Computed values

At the PBE+D3(BJ) level, an isolated sheet of ordered Hf0.5Ti0.5Te5 (space group Amm2) (2L) shows a cleaving energy of 0.40 J m⁻².
According to PBE, the hafnium titanium carbide Hf5TiC6 (space group C2/m) has a near-Fermi-level density of states (DOS, window half-width ≈ 0.4 eV) of 0.149 states/eV per atom.
At the MACE-MPA-0 (machine-learned potential) level, ordered Mg0.5Zn0.5O (space group Ama2) shows a mean atomic volume of 12.8 Å^3/atom.
At the PBE0@PBE level, an isolated sheet of BN (space group P-6m2) (3L) shows a valence band maximum below the vacuum level of 6.96 eV.
According to PET-OMAD-S (machine-learned potential), In3GaP2As2 (space group Pm) has a mean atomic volume of 25.3 Å^3/atom.
At the PBEsol level, a Sn_In center (site 2 of 3) in ordered In1.5Ga0.5O3 (space group R3) (on 1 of 12 sublattice sites) shows a ΔE_sub of 0.38 eV.
According to PBEsol, the (0001) face of indium copper oxide InCu3O2 (space group R-3m) (13.0 Å thin film) has an average nearest-neighbour interatomic distance of 1.939 Å, a slab thickness between the outermost nuclei of 10.78 Å and a minimum interatomic distance of 1.833 Å.
At the PBE level, the (1 1 0) face of Fe-Co-Pd compound FeCoPd2 (space group Pmmm) (6.6 Å thin film) shows an E_surf of 1.58 J m⁻².
According to LAK, the (001) surface of NiWO4 (space group P2/c) (5.0 Å film) has a valence band maximum below the vacuum level of 7.29 eV.
At the PBEsol level, a B_N center in zirconium nitride ZrN (space group P63/mmc) (biaxial ε_∥ = +0.8% on (0001), doping level 1/18) shows a unit cell dimension a of 3.190 Å, a cell length c of 5.439 Å, a doped-site bond distance d_avg, averaged over the 6 nearest neighbours of 2.317 Å and a change in cell volume per atom of 0.350 %.
According to r²SCAN, YSc2InAlN5 (space group Imm2) has a mean atomic volume of 11.8 Å^3/atom.
According to r²SCAN, the (0001) face of hexagonal Y2O3 (space group P-3m1) (5.8 Å thin film) has a valence band maximum below the vacuum level of 6.63 eV.